First-principles data

When AlSb (aluminum antimonide) in #216 is calculated with r²SCAN (remark: a coarse k-mesh leaves it low), the ion-clamped dielectric constant is 9.9. In the lab, it shows an electronic permittivity of 10.24 (cubic).